First-principles data

Calculations on the reaction Si-O + H2 → Si-H + H-O of one molecule with one Si-O bond in organosilicate glass (SiCOH) with one methyl group to three Si (modelled as Si30C10O55H30) (at one 1.61 Å bond picked as typical, with the attacked Si bonded to 4 O, and the leaving O to 2 Si at an angle of 142° to the bond) with r2SCAN+rVV10 (remark: the glass is a bond-switching model) yield a calculated gamma-point energy gap of the simulation cell before exposure to the molecule of 6.27 eV, a calculated Γ–Γ gap of the periodic cell at the reactant-complex geometry of 6.30 eV, a calculated E_LUMO − E_HOMO at Γ for the TS cell of 5.42 eV and a calculated HOMO–LUMO gap of the product cell at Γ of 6.06 eV.

With BEEF-vdW on rescaled rev-vdW-DF2 geometries, we obtain for a single Ti-for-Si substitution in the terminating Co/Si plane of CoSi2(110) (remark: the same calculation in rev-vdW-DF2 missed its lab check on pure metals) a formation energy of substitutional Ti on the Si site (referenced to the elemental solids) of 0.02 eV and a seg. energy (ref. like site at depth 3.8 Å, negative favors this site) of 0.27 eV.

Calculations on the reaction APTES → C9H22NO3Si* + H* (by N-H scission, opening one of the surface's Si-O bonds; APTES = (3-aminopropyl)triethoxysilane) on a-SiO2 with a surface OH coverage of 4.1 per nm² (supercell area 1.45 nm², p_gas = 10 Pa) with transition-state theory on ωB97M-V//r2SCAN+rVV10 (remark: r2SCAN+rVV10 missed its lab check on sticking probabilities; a lower path may exist; one patch of a glass that a learned potential made; the slab has a lower form; with estimated vibrations) yield a log10 k_fwd (k_fwd in s⁻¹, adsorbed reactant) at 250 °C of 0.7.

Calculations on a free pair of neutral aluminum and silver atoms (lowest-energy state found, classical scattering from the repulsive branch, as a function of c.m. collision energy) with scalar-relativistic CCSD(T) (remark: not checked against measurements) yield a diffusion cross section at 100 eV of 3.66 Å², a diffusion cross section at 300 eV of 2.25 Å², a diffusion cross section at 1000 eV of 1.12 Å² and a diffusion cross section at 3000 eV of 0.536 Å².

Calculations on a free pair of neutral lithium and germanium atoms (pair potential normalized to the Coulomb repulsion of the bare nuclei, lowest electronic state obtained) with scalar-relativistic r2SCAN (remark: not checked against measurements) yield a screening function χ at an internuclear separation of 0.3 Å of 0.172, a screening function χ at an internuclear separation of 0.35 Å of 0.140, a screening function χ at an internuclear separation of 0.4 Å of 0.116, a screening function χ at an internuclear separation of 0.45 Å of 0.0976, a screening function χ at an internuclear separation of 0.5 Å of 0.0822 and a screening function χ at an internuclear separation of 0.6 Å of 0.0575.

Calculations on the reaction cyclo[CH2CH2CH2CHCHCH]* → chd* + H* on Si-terminated tetragonal MoSi2(112) (chd: 1,3-cyclohexadiene) with harmonic transition-state theory on RPBE//rev-vdW-DF2 (remark: the barrier may be too low, as DFT didn't follow the whole path) yield a log₁₀ of the forward rate constant k_f (s⁻¹) at 200 °C of 6.4, a log₁₀ of the forward rate constant k_f (s⁻¹) at 300 °C of 7.8, a log₁₀ of the forward rate constant k_f (s⁻¹) at 400 °C of 8.7 and a base-10 logarithm of the per-site reverse rate constant in s⁻¹ at 300 °C and unit coverages of 4.4.

Calculations on a Ga atom (bonded to 5 O; to 4 O without the defect; 3.47 Å from the defect) at an O vacancy holding one H (charge -1; as H on metal; the missing O was bonded to 1 Ga and 2 Zn; nearest metals Zn at 1.3 Å, Zn at 1.6 Å, Ga at 1.7 Å, In at 3.1 Å and Zn at 3.5 Å) in low-density a-InGaZnO4 (ρ = 5.24 g/cm³) with r2SCAN (remark: such values missed their lab check; a learned potential made the glass; metals trap two of the electrons, and in HSE06 such forms are almost never as stable as charge +1) yield a C_Q(⁷¹Ga) of -19.8 MHz and a η (EFG) of 0.61.

Calculations on InGaZnO4 (R3m) with Hf on 11.1% of the Zn sites (1.4×10²¹ cm⁻³) (crystal with Ga and Zn in separate layers, periodic array of neutral dopants, at the undoped r2SCAN lattice) with r2SCAN (remark: not checked against measurements) yield an average relative lattice constant change expected on relaxing the supercell of 0.683 %, a c-axis strain ε_c for an unconstrained cell of 0.990 %, a linear strain transverse to c on releasing the cell constraint of 0.530 %, a (Δa/a)/N_dopant of 5.01 Å3 and a calculated band gap change due to dopant-induced lattice strain alone of -0.087 eV.

With ωB97M-V/SMD//B3LYP-D4, we obtain for the aqueous cleavage of the Si-N bond of SiF3-NHSiH3 (a cluster model of silicon nitride) by NH2OH (by its O) (3 further explicit waters, etchant at 1 mol/L, associative path) (remark: this method missed its lab check; the change with temperature is unreliable; another path, with a much lower barrier, may be taken instead; ωB97M-V's Si-N barriers are far below those from measured etch rates) a free energy of activation ΔG_act (80 °C, max. rise from reactants or any prior minimum) of 38.0 kJ mol⁻¹ and a log10 of the pseudo-first-order Eyring rate constant per bond in s⁻¹ at 80 °C and 1 mol/L etchant of 7.2.

Calculations on an unsupported 6-cation-layer ZrO2 (001) slab cleaved from the tetragonal P42/nmc phase (Miller indices referred to a 3.6 × 3.6 × 5.2 Å cell, 1 HF adsorbed per 26 Å² surface cell on each side) with r2SCAN+rVV10 (remark: not checked against measurements; the film left that phase as it relaxed, and what it became depends on the search) yield a cation interlayer relaxation Δd_1,2 vs. bulk (counted from the surface inward, top and bottom averaged) of 1.5 %, a cation interlayer relaxation Δd_2,3 vs. bulk (counted from the surface inward, top and bottom averaged) of 1.4 % and a cation interlayer relaxation Δd_3,4 vs. bulk (counted from the surface inward, top and bottom averaged) of 1.4 %.

Calculations on the gas-phase reaction YCp2Et → YCp2 + Et with a collision-limit estimate on ωB97M(2)//PBE0-D3(BJ) (remark: not checked against measurements) yield a log10(k∞,max/s⁻¹) at 200 °C of -10.8, a log10(k∞,max/s⁻¹) at 300 °C of -5.5 and a log10(k∞,max/s⁻¹) at 400 °C of -1.8.

With r2SCAN+rVV10, we obtain for the etch reaction NiCl2(s) + 2 HNMe2(g) → Ni(NMe2)2(g) + 2 HCl(g) of periodic bulk crystal of NiCl2 [R-3m] (remark: its electronic state is in doubt) an overall reaction energy, normalized per atom removed of 4.32 eV.